Computed values

Q: What does BLYP give for the (0001) Au2CuZn4 surface (space group R-3m) (d_slab = 6.8 Å) (remark: doubtful)?
A: The electronic DOS in a window of about ±0.2 eV centered on the Fermi energy is 0.328 states/eV per atom.

Q: What does PBEsol give for a slab model of the (110) surface of RhPdZnGa (with a thickness of about 8 Å)?
A: The work function Φ is 4.94 eV.

Q: What does MACE-MPA-0 (machine-learned potential) give for a neutral Al-on-Cu antisite in Pt3AgCu2Al2 (space group Pmmm) (32-atom cell, from the pure elements)?
A: The ΔEf is -1.11 eV.

Q: What does r2SCAN+rVV10 give for the neutral v_Nb defect in NbS2F2 (space group P-1) (supercell size: 30 atoms, reference: pure elements)?
A: The ΔEf is 6.09 eV.

Task: estimate the r2SCAN+rVV10 result for a two-dimensional crystal of TiSnPtS6 (space group Cm) (1 ML).
Answer: mean nearest-neighbour (NN) spacing 2.418 Å, thickness d from the bottommost to the topmost atom 2.923 Å, lattice parameter a 3.535 Å and cell length b 17.98 Å

Task: estimate the r2SCAN+SOC result for PdTeSe (space group P2_1/m) (remark: doubtful: it includes the strain energy of another functional's geometry).
Answer: ΔEf -0.31 eV per atom

Task: estimate the HISS result for the (100) SrPt2CuGa surface (space group I-4m2) (d_slab = 6.3 Å) (remark: doubtful).
Answer: work function Φ 3.66 eV

Task: estimate the SOGGA result for Zr4Cu4SiGe3As4 (space group I-42m).
Answer: mean atomic volume 15.9 Å^3/atom

Task: estimate the BEEF-vdW result for La2Au3Al4Ge (space group P-4m2).
Answer: electronic DOS in a window of about ±0.4 eV centered on the Fermi energy 0.425 states/eV per atom

Q: What does optB88-vdW give for the (100) BaIr2As2 surface (space group I4/mmm) (d_slab = 8.1 Å)?
A: The theoretical E_gap is 0.00 eV.

Q: What does PBEsol give for the (010) TiAl5 surface (space group Cmmm) (d_slab = 12.5 Å)?
A: The γ_surf is 1.08 J/m2.

Q: What does r2SCAN+SOC give for Mo substituting for V in ZrVRh6 (space group P4/mmm) (1 in 4)?
A: The energy of substitution is 0.50 eV.